DFT results

AlGaIn4N6 (#156) by SCAN+rVV10 => calculated Eg 0.5 eV